Computed values

OH-terminated amorphous Al2O3 (7.2 OH nm⁻²), surface O atom (bonded to 3 Al; accepting an H bond from O; 2.9 Å below the adsorbate-free surface's top heavy atom) beside intact adsorbed Al(NMe2)3, coverage 0.90 per nm² by r²SCAN on r²SCAN+rVV10 geometries (remark: one small patch, and a learned potential made the glass; the surface is metastable, as it has a lower form; at best metastable, as a reacted form is lower; a bond of the surface opens) → Bader charge of O (ground state) -1.63 e, Bader charge of O (with the core hole, counting its charge) -0.94 e
elementary step CHCHCHCCH* + * → CHCCHCHC* + H* on Ru(10-11) by rev-vdW-DF2 (remark: not checked against measurements) → reaction energy (each species adsorbed separately) -0.40 eV
wurtzite indium nitride in P6_3mc, substitutional phosphorus on the indium site (PIn), charge +2, no free-carrier scattering, 1e20 defects/cm³, averaged over directions by HSE06 (partly with r²SCAN force constants) + T-matrix and Boltzmann transport (remark: the same calculation in r2SCAN missed its lab check on dopants that give free carriers; the defect's scattering is probably a little low) → lattice thermal conductivity at 200 K 88.3 W/(m K), lattice thermal conductivity at 400 K 46.6 W/(m K), lattice thermal conductivity at 600 K 32.7 W/(m K)
Ga/F co-substituted polar orthorhombic ZrO2, Ga at 3.12% of the cation sublattice and F at 1.56% of the anion sublattice, stress-free, one quasi-random Zr31GaO63F cell by r²SCAN+rVV10 → mean static permittivity (at fixed strain) 25.1, static permittivity along the long axis a (at fixed strain) 21.4, static permittivity along b (at fixed strain) 26.5, static permittivity along the polar axis c (at fixed strain) 27.2
gas-phase dissociation BMeBr2 → BMeBr + Br by CCSD(T)//ωB97X-D3(BJ) (remark: not checked against measurements) → bond dissociation energy at 0 K 4.35 eV
the reaction Al(N(CH3)2)2(iPr-amd)* → Al(N(CH3)2)2* + iPr-amd* on Al/Co-terminated CoAl(110), iPr-amd: N,N'-diisopropylacetamidinate by harmonic transition-state theory on RPBE//rev-vdW-DF2 (remark: the reactant is unbound in this method, so this means little) → log10 of the forward rate constant in s⁻¹ (200 °C) 3.8, log10 of the forward rate constant in s⁻¹ (300 °C) 5.2, log10 of the forward rate constant in s⁻¹ (400 °C) 6.2
cubic diamond (carbon), interstitial hydrogen (H_i), charge 0, spin 1/2, about D3d symmetry by HSE06 → net spin on all the C atoms 0.89 electrons, net spin on all the H atoms 0.11 electrons
IGZO in P2/m, zinc–aluminum complex (ZnGa–AlGa), Ga and Zn ordered in rows, charge 0, spin 1/2, about Cs symmetry, nucleus: O with 1 Al at 1.84 Å and 2 Zn at 2.09 to 2.10 Å, with the most spin by r²SCAN on HSE06 geometries (remark: in a test radical the isotropic part was over 25% off the all-electron value) → isotropic ¹⁷O hyperfine coupling a -78.6 MHz, axial ¹⁷O hyperfine coupling b (A∥ = a + 2b) -92.2 MHz